1. a free-standing (111) film of 5 cation layers cut from non-polar orthorhombic (Pbcn) HfO2, indexed on a 4.9 × 5.7 × 5.2 Å cell, bare: one-shot HSE06 on r2SCAN+rVV10 orbitals and geometries (remark: this method missed its lab check; the k-mesh can miss a band edge) mean bulk-based ionization potential (IP) of the top and bottom surfaces 8.60 eV
2. a free-standing (111) film of 8 cation layers cut from polar orthorhombic (Pca21) ZrO2, polar axis c, in-plane lattice relaxed, with areas as cut, bare: r2SCAN+rVV10 (remark: the same calculation in HSE06 missed its lab check; the k-mesh can miss a band edge) bulk-based ionization potential (IP) of the positive polar face 6.06 eV, ionisation potential from the bulk valence band maximum at the negatively polarised face 8.77 eV
3. freestanding (100)-oriented rutile TiO₂ (P42/mnm) film 6 cation layers thick, both in-plane lattice parameters strained by -2%, bare faces: r2SCAN+rVV10 (remark: the same calculation in HSE06 missed its lab check; the k-mesh can miss a band edge) mean bulk-based ionization potential (IP) of the top and bottom surfaces 7.89 eV
4. a free-standing (100) film of 6 cation layers cut from polar orthorhombic (Pca21) Hf0.5Zr0.5O2, polar axis c, Hf and Zr in alternate planes, with 1 HF taken up on each face per 26 Å² cell: one-shot HSE06 on r2SCAN+rVV10 orbitals and geometries (remark: not checked against measurements; sensitive to the arrangement of H; the k-mesh can miss a band edge) IP of the P+ surface 8.58 eV, IP (P⁻ surface) 8.80 eV, electron affinity χ of the positively poled surface 2.88 eV, electron affinity χ of the negatively poled surface 3.09 eV, theoretical Eg (counting any surface states) 5.7 eV
5. a free-standing (110) film of 10 cation layers cut from rock salt (Fm-3m) MgO, 2×2 cell, with 2 HCl taken up on each face per 50 Å² cell: one-shot HSE06 on r2SCAN+rVV10 orbitals and geometries (remark: this method missed its lab check; sensitive to the arrangement of H; the k-mesh can miss a band edge) mean bulk-based ionization potential (IP) of the top and bottom surfaces 8.76 eV
6. isolated slab of 3 cation layers cut parallel to the (100) plane of β-Ga₂O₃ (space group C2/m), hkl relative to a 12.2 Å × 3.0 Å × 5.8 Å cell, unpassivated: one-shot HSE06 on r2SCAN+rVV10 orbitals and geometries (remark: this method missed its lab check; the k-mesh can miss a band edge) depth of the bulk valence band maximum below the higher of the two surface vacuum levels 10.22 eV, IP (bulk VBM, lower-vacuum-level side) 8.17 eV